Computed values

Task: estimate the RPBE//rev-vdW-DF2 result for the splitting of surface-bound MoNCl3 into surface-bound MoCl3 and one nitrogen adatom on the (001) face of beta-Mo2N terminated by molybdenum and nitrogen (remark: a lower path, on which other bonds change too, may exist; a much lower path may exist).
Answer: barrier height from the adsorbed reactant to the transition state 2.04 eV

Task: estimate the r2SCAN+rVV10//rev-vdW-DF2 result for the reaction CH4* → CH3* + H* on Pt(111) (remark: the same calculation in rev-vdW-DF2 missed its lab check).
Answer: barrier height from the adsorbed reactant to the transition state 0.57 eV and Ea,app (from the gas-phase reactant) 0.36 eV

Task: estimate the rev-vdW-DF2 result for breakdown of Ni(PF3)3 already adsorbed on Al/Ni-terminated NiAl(110) into Ni(PF3)2* and PF3* (remark: this method missed its lab check; an earlier saddle may be higher).
Answer: barrier height from the adsorbed reactant to the transition state 0.22 eV

Task: estimate the rev-vdW-DF2 result for the reaction SiFCH3* → CH3* + SiF* on Si-terminated C49-TiSi2(021) (axes a < c < b) (remark: this method missed its lab check).
Answer: barrier height from the adsorbed reactant to the transition state 1.17 eV

Q: What does RPBE//rev-vdW-DF2 give for the reaction Al(N(CH3)2)(MeCp)* → Al(MeCp)* + N(CH3)2* on Al/Sc-terminated Al3Sc(111)?
A: The barrier height from the adsorbed reactant to the transition state is 0.53 eV.

Task: estimate the optB88-vdW//rev-vdW-DF2 result for the reaction CH3OH* → CH2OH* + H* on Ru(0001) precovered with 1.3 PhEt per nm² (1.59 nm² cell, PhEt: ethylbenzene) (remark: the same calculation in rev-vdW-DF2 missed its lab check on clean surfaces' barriers).
Answer: barrier height from the adsorbed reactant to the transition state 0.85 eV and reverse Ea relative to isolated adsorbed products 1.00 eV

Task: estimate the rev-vdW-DF2 result for the reaction Ti(Cp)* → Ti* + (Cp)* on Al-terminated Al3Ti(110) (remark: this method missed its lab check).
Answer: barrier height from the adsorbed reactant to the transition state 2.42 eV

Task: estimate the optB88-vdW//rev-vdW-DF2 result for the reaction AlH(CH3)2F* → Al(CH3)2F* + H* on Al/Ir-terminated IrAl(110) (remark: the same calculation in rev-vdW-DF2 missed its lab check; a bond is so stretched that an adsorbate may be little more than its pieces).
Answer: barrier height from the adsorbed reactant to the transition state 0.15 eV